ordered ZrSi₀.₅Ge₁.₅ (Cm) | r2SCAN (remark: doubtful: it includes the strain energy of another functional's geometry) | energy of mixing from ZrGe2 and ZrSi2 in the Cmcm structure: 10.72 meV/atom